{"formula": "hexagonal Hf (10-10)/HfO2 (001) [Pbca] interface", "xc": "r²SCAN+rVV10", "remark": "this method failed a lab check: work of separation", "work of separation [J/m²]": 2.95}
{"formula": "hexagonal ThNi2 (0001)/cubic TiN (100) interface", "xc": "r²SCAN+rVV10", "work of separation [J/m²]": 2.50, "shortest distance across [Å]": 1.86, "contact potential [eV]": 0.936}
{"formula": "orthorhombic Ti3B4 (001)/rhombohedral Bi2Se3 (0001) interface", "xc": "r²SCAN+rVV10", "remark": "this method failed a lab check: work of separation", "work of separation [J/m²]": 2.18}
{"formula": "hexagonal Ta2AlC (0001)/cubic TaN (100) interface", "xc": "r²SCAN+rVV10", "work of separation [J/m²]": 3.91, "shortest distance across [Å]": 2.19, "contact potential [eV]": 2.08}